First-principles data

Within DFT (r2SCAN), La10RuAl3 (P63/mmc) is found to have a nearest neighbours (La–Ru) of 2.89 Å and a nearest neighbours (La–Al) of 3.23 Å.
Within r2SCAN+rVV10, YBiOS₂ (P4/nmm) is found to have an electron effective mass of 0.20 m_e.
Within r2SCAN+U, Ba2NiPaO6 (Fm-3m) is found to have a volume of 14.5 Å³/atom.
Within r2SCAN+rVV10 shifted to the HSE06 gap, HgInSeI (P3m1) is found to have a refractive index at long wavelengths of 2.68, an electronic permittivity of 7.21, a refractive index at 589 nm of 2.99, a birefringence at long wavelengths of 0.307, a birefringence at 589 nm of 0.407 and an onset of direct absorption at 1 per μm of 1.48 eV.